DFT results

When LaSiGeTaO8(1 0 0) surface (I-4m2, tetragonal) (film thickness 3.5 Å) is calculated with HSE06@PBE, the E_vac − E_CBM is 3.95 eV.